formula; space group; case; method; result
(100) Cd1 Hg2 S3 surface; Cmc21, #36; HgS-terminated, with CdS beneath; r2SCAN+rVV10; "outer atoms move out from slab middle (S) 0.02 Å; outer atoms move out from slab middle (Hg) -0.29 Å"
(010) fergusonite CeNbO4 surface; -; terminated by 2 O, with Ce beneath; r2SCAN+U; outer atoms move out from slab middle (O) -0.06 Å
(101) CuAl2-type FeGe2 surface; -; Ge-terminated, with Fe beneath; r²SCAN; outer atoms move out from slab middle (Ge) -0.10 Å
Ca3Ir2C; C2/c; (101) surface, ending in Ca over Ir; r²SCAN; outer atoms move out from slab middle (Ca) 0.12 Å